Si(110) with H termination away from the reaction site, reaction SiH4(g) → SiH3* + H* (dissociative adsorption) at two bonded surface atoms (bare Ge and bare Ge), cell cross-section 1.25 nm² parallel to the surface | rev-vdW-DF2//r2SCAN+rVV10 (remark: r2SCAN+rVV10 missed its lab check on barriers) | activation energy from the adsorbed state: 0.81 eV | ETS relative to separated reactants: 0.52 eV | reverse activation barrier Ea(rev): 1.92 eV | overall energy barrier (largest rise from any state to a later one): 0.81 eV
SiOCH model surface of methylated a-SiO2 (2.8 Si-CH3/nm², 1.4 OH/nm²), reaction BuCCH → C6H9* + H* (by C-H scission, opening one of the surface's Si-O bonds; BuCCH = 1-hexyne), cell footprint 1.45 nm² | HSE06-D3(BJ)//r2SCAN+rVV10 (remark: r2SCAN+rVV10 missed its lab check on barriers; one patch of a glass that a learned potential made; the slab may have a lower form) | activation barrier from the adsorbed state: 2.58 eV | ETS relative to the separated reactants: 1.71 eV
otherwise chlorine-covered silicon (001)-(2×1) surface, reaction GeH4(g) → GeH3* + H* (dissociative adsorption) at the two atoms of one dimer (bare Si and bare Si), cell cross-section 2.36 nm² parallel to the surface | HSE06-D3(BJ)//r2SCAN+rVV10 with a ωB97M-V cluster correction (remark: r2SCAN+rVV10 missed its lab check on barriers) | activation energy from the adsorbed state: 0.39 eV | ETS relative to separated reactants: -0.27 eV | reverse activation barrier Ea(rev): 2.34 eV
hydroxylated HfO2 (monoclinic) (-111), 2.3 terminal + 2.3 bridging OH/nm^2, reaction O-H* + SiCl4 → O-SiCl3* + HCl (first ligand exchange), cell cross-section 1.31 nm² parallel to the surface | ωB97M-V//r2SCAN+rVV10 (remark: r2SCAN+rVV10 missed its lab check on barriers; a higher saddle may lie on the way; no saddle was found) | barrier height with respect to the start of the path: 1.48 eV
bare (0001) face of ruthenium, reaction C4H7O* + H2 → butanal + H* at a full inhibitor layer of butanal (bound by butanal → C4H7O* + ½ H2; 3.8 per nm²), cell footprint 1.57 nm² | optB88-vdW//r2SCAN+rVV10 (remark: r2SCAN+rVV10 missed its lab check on layers' densities and losses; includes a rearrangement of the surface; the adsorbed molecule has a nearly broken bond) | activation barrier from the adsorbed state: 0.06 eV